Computed values

the reaction TaH2Cp2* → TaHCp2* + H* on Si-terminated TaSi2(10-12)
functional: rev-vdW-DF2
remark: the barrier may be too low, as DFT didn't follow the whole path; the barrier may be far too high, as the path may not begin at the reactant's lowest pose
r(Ta···H) of the scissile bond in the transition structure: 2.74 Å
absolute value of the transition-state imaginary frequency, frozen slab: 526 1/cm
net atomic Bader charges summed over the adsorbate in the transition state: 0.10 e
zero-point vibrational energy correction to the forward reaction barrier: -0.06 eV